## SrAu2SiSe4 (100) surface (space group I222), 6.6 Å film
HSE06 results
electron affinity: 2.91 eV

## CaLaPt4In2 (11-20) surface (space group P-6m2), 6.9 Å film
PET-OMAD-S (machine-learned potential) results
surface energy: 1.03 J/m²

## Hf3Si (111) surface (space group Pm-3m), 4.9 Å film
PBEsol results
surface energy: 1.88 J/m²

## SrCu2Al3 (space group Cmcm)
r2SCAN results
lattice constant a: 10.52 Å
lattice constant b: 8.094 Å
lattice constant c: 5.154 Å

## W2S5O (space group C2/m)
PET-OMAD-S (machine-learned potential) results
remark: doubtful: it relaxed to a cell whose proportions differ from the given one's by over 8%
bulk modulus: 33 GPa

## Pd3NiZn2 (space group Cmmm)
HSE06 results
density of states within about 0.4 eV of the Fermi level: 0.233 states/eV per atom
spin polarisation near the Fermi level: -1.98 %
largest spin moment on one atom: 1.032 μB

## Ca4AuSnN2 (space group Amm2)
HSE06 results
calculated band gap: 0.00 eV

## Hf2N2Se (space group Immm), (100) surface, 7.1 Å film
LDA results
ionization energy: 4.37 eV